Simulation summary

We ran r2SCAN+rVV10 on the etch step (*CH2)SiF3 + HF(g) + NH3(g) → *CH3 + NH3(g) + SiF4(g) (HF breaking the last Si-C back bond, with NH3 as the proton's relay) on SiO2(101) surface in the α-cristobalite phase with a silanol number of 4.9 OH/nm² (single silanols) (1.63 nm² surface cell) (remark: a proton is already shared or passed in the adsorbed state; the saddle covers only a later part of the step) and found that its barrier ZPE correction (referenced to the adsorbed initial state) is -0.08 eV. We ran r2SCAN+rVV10 on the reaction SnCl4(g) → SnCl3* + Cl* (dissociative adsorption) at the two atoms of one dimer (bare Ge and bare Ge) on Ge(001)-(2×1):Cl surface, apart from the reacting sites (2.56 nm² surface cell) and found that its zero-point vibrational contribution to the activation energy out of the adsorbed precursor state is 0.00 eV, its ZPE(TS) − ZPE(separated reactants) is 0.02 eV, its ZPE shift of the initial-state adsorption energy (before reaction) is 0.02 eV and its ZPE correction to the reaction energy, separated reactants → product is 0.03 eV. We ran r2SCAN+rVV10 on the reaction SiH3CH3(g) → SiH3* + CH3* (dissociative adsorption) at two top atoms that face each other across a trough (bare Si and bare Si) on otherwise hydrogen-covered silicon (110) surface (1.25 nm² surface cell) and found that its zero-point vibrational contribution to the activation energy out of the adsorbed precursor state is -0.01 eV, its ZPE(TS) − ZPE(separated reactants) is 0.00 eV, its ZPE shift of the initial-state adsorption energy (before reaction) is 0.01 eV and its ZPE correction to the reaction energy, separated reactants → product is 0.05 eV.